First-principles data

B3LYP-D4/C-PCM with no outer waters gives [VOF2(HF)2(H2O)]+ (solvent: water) (S = 0 state in a distorted octahedral environment) a highest vibrational wavenumber in the harmonic approximation of 3804 1/cm. B3LYP-D4/C-PCM with no outer waters gives aqueous-phase [Ir(OH)5(H2O)]− (octahedrally coordinated, doublet spin state) a highest vibrational wavenumber in the harmonic approximation of 3782 1/cm.